Calculated properties

Compound & Symmetry & Method & Result \\
\hline
Y$_2$AgGe & P2$_1$/m & DFT-r2SCAN & ρλ along the worst axis 39.2 ×10⁻¹⁶ Ω m²; transport spin polarization 34 % \\
BaCaPd$_{10}$ & Pmmm & DFT-r2SCAN & ρλ along the worst axis 15.4 ×10⁻¹⁶ Ω m² \\
YZr$_2$Ga$_6$ & P6/mmm & DFT-r2SCAN & ρλ along the worst axis 37.5 ×10⁻¹⁶ Ω m² \\
La5Sb2NSe & P4/mmm & r²SCAN+rVV10 & ρλ along the worst axis 45.7 ×10⁻¹⁶ Ω m² \\
Zr$_2$PdPtCu$_2$In$_2$ & P$\bar{4}$m2 & DFT-r2SCAN & ρλ along the worst axis 22.3 ×10⁻¹⁶ Ω m² \\
InTiS2 & R-3m & DFT-r2SCAN & ρλ along the worst axis 42.7 ×10⁻¹⁶ Ω m² \\
Ra4Pd & P2/m & r²SCAN+rVV10 & ρλ along the worst axis 62.4 ×10⁻¹⁶ Ω m² \\
Rh$_5$GaAl$_4$ & P4/mmm & DFT-r2SCAN & ρλ along the worst axis 19.2 ×10⁻¹⁶ Ω m² \\
HfNiB3 & Cmcm & DFT-r2SCAN & ρλ along the worst axis 37.4 ×10⁻¹⁶ Ω m² \\
Zr$_5$Ge$_3$B & P6$_3$/mcm & DFT-r2SCAN & ρλ along the worst axis 34.8 ×10⁻¹⁶ Ω m² \\
Ti2Ge & P63/mmc & DFT-r2SCAN & ρλ along the worst axis 316 ×10⁻¹⁶ Ω m² \\
Ni$_3$CuBe$_2$ & P4/mmm & DFT-r2SCAN & ρλ along the worst axis 11.0 ×10⁻¹⁶ Ω m² \\
YTi$_2$Ga$_2$ & I4/mmm & DFT-r2SCAN & ρλ along the worst axis 24.2 ×10⁻¹⁶ Ω m² \\
Ca2Pt4InSi3 & P-4m2 & DFT-r2SCAN & ρλ along the worst axis 48.1 ×10⁻¹⁶ Ω m² \\
Ti$_2$Nb$_4$C$_3$S$_3$ & C2/c & DFT-r2SCAN & ρλ along the worst axis 33.1 ×10⁻¹⁶ Ω m² \\
Y$_6$RhS$_4$ & Cmcm & DFT-r2SCAN & ρλ along the worst axis 53.3 ×10⁻¹⁶ Ω m²; transport spin polarization -2 % \\
ScZrAg & Cmcm & DFT-r2SCAN & ρλ along the worst axis 22.1 ×10⁻¹⁶ Ω m² \\
CaMgRh & Pnma & DFT-r2SCAN & ρλ along the worst axis 23.7 ×10⁻¹⁶ Ω m² \\
La3Ru2In3 & C2/m & DFT-r2SCAN & ρλ along the worst axis 43.0 ×10⁻¹⁶ Ω m² \\
LaPt$_5$Ga$_2$ & Immm & DFT-r2SCAN & ρλ along the worst axis 26.3 ×10⁻¹⁶ Ω m² \\
Rh$_5$Cu$_2$SiB$_2$ & P4/mbm & DFT-r2SCAN & ρλ along the worst axis 29.8 ×10⁻¹⁶ Ω m² \\
La$_2$GeTe & R$\bar{3}$m & r²SCAN+rVV10 & ρλ along the worst axis 288 ×10⁻¹⁶ Ω m² \\
Zr$_5$RuCu$_4$ & P4/mmm & DFT-r2SCAN & ρλ along the worst axis 42.2 ×10⁻¹⁶ Ω m²; transport spin polarization -26 % \\
CaIn$_2$Sb$_2$ & R$\bar{3}$m & r²SCAN+rVV10 & ρλ along the worst axis 401 ×10⁻¹⁶ Ω m² \\